Calculated properties

| Formula | Space group | Case | Method | Work function [eV] |
|---|---|---|---|---|
| (001)-oriented Co2LuGe2 surface | I4/mmm | Ge-terminated, with 2 Co beneath | r²SCAN | 4.60 |
| (100)-oriented PdTi6Sb surface | Pm-3 | Ti-terminated, with Ti2Pd beneath | r²SCAN | 3.56 |
| Ba4Bi3 | I-43d | (211) surface, ending in half a plane of Ba over Ba and Bi | r²SCAN+rVV10 | 2.87 |
| ZrFe4Si2 | Pnnm | (010) surface, ending in half a plane of Zr over Fe | r²SCAN | 3.82 |
| (210)-oriented CoWB surface | Pnma | B-terminated, with W beneath | r²SCAN | 5.01 |
| (103)-oriented Mn2PrSi2 surface | I4/mmm | Mn-terminated, with Si beneath | r²SCAN | 3.69 |
| BaAg2Sn2 | I4/mmm | (101) surface, ending in Ag over Sn | r²SCAN | 4.60 |
| L12 Mn3Ir | Pm-3m | (100) surface, ending in 2 Mn over MnIr | r²SCAN | 4.29 |
| YRu2Zn20 | Fd-3m | (100) surface, ending in 2 Zn over 4 Zn | r²SCAN | 4.03 |
| Ca2NiAl3 | P63/mmc | (10-11) surface, ending in Ca over Ca and 2 Al | r²SCAN | 2.19 |
| (100)-oriented Mg6Si2N surface | Fm-3m | Mg2Si2-terminated, with Mg4N beneath | r²SCAN | 4.20 |
| Ni3S2 | R32 | (01-12) surface, ending in Ni over Ni and 2 S | r²SCAN | 5.12 |
| (001)-oriented Ga10PdLa2 surface | I4/mmm | La-terminated, with Ga beneath | r²SCAN | 2.58 |
| (101)-oriented Al3Ti surface | I4/mmm | Al-terminated, with Al, Al, Ti, Al, Al, Al and Ti beneath | r²SCAN | 4.54 |
| (0001)-oriented NbSnS2 surface | P63/mmc | S-terminated, with Nb beneath | r²SCAN | 6.03 |
| (0001)-oriented AlPtMn surface | P63/mmc | terminated by half a plane of Mn, with PtAl beneath | r²SCAN | 3.79 |
| (0001)-oriented Ir3MnLa2 surface | R-3m | terminated by half a plane of Mn, with La beneath | r²SCAN | 2.56 |
| (001)-oriented ordered Mg1.5Zn0.5In surface | P4/mmm | In-terminated, with Mg beneath | r²SCAN | 4.28 |
| (11-21)-oriented SnPdPr surface | P-62m | terminated by 2 Pd, with 2 Pr beneath | r²SCAN | 3.34 |
| Bi3Se2S2 | C2/m | (40-1) surface, ending in S over Bi | r²SCAN+rVV10 | 4.66 |
| (0001)-oriented AlCr2C MAX phase surface | P63/mmc | Cr-terminated, with C beneath | r²SCAN | 5.17 |
| (01-12)-oriented ordered Zr0.25Ti0.75Sb surface | R3 | terminated by half a plane of Sb, with TiSb beneath | r²SCAN | 4.29 |
| (0001)-oriented SnNi2BiO6 surface | R3 | Bi-terminated, with 3 O beneath | r²SCAN | 3.86 |
| (110)-oriented Ru3TaSc2 surface | Cmmm | Ru-terminated, with Ta beneath | r²SCAN | 4.22 |
| (101)-oriented Ni2Ce3B2N3 surface | I4/mmm | Ce-terminated, with Ni beneath | r²SCAN | 3.01 |
| (100)-oriented Ti3P-type Ta3Si surface | - | Ta-terminated, with Si and Ta beneath | r²SCAN | 4.10 |
| YBi2Cu2O4Se2 | I4/mmm | (001) surface, ending in Bi over 2 O | r²SCAN | 2.43 |
| (101)-oriented Co2ErB2 surface | I4/mmm | B-terminated, with Co beneath | r²SCAN | 4.93 |
| (110)-oriented CuPt7 surface | Fm-3m | Pt3Cu-terminated, with 4 Pt beneath | r²SCAN | 5.14 |
| Sc3InO | Pm-3m | (100) surface, ending in ScIn over Sc2O | r²SCAN | 3.43 |
| (0001)-oriented CuZr3Y3Te2 surface | P-62m | Zr3Te2-terminated, with Y3Cu beneath | r²SCAN | 3.61 |
| (011)-oriented MoVAs2 surface | Pmc21 | As-terminated, with As and VMo beneath | r²SCAN | 4.78 |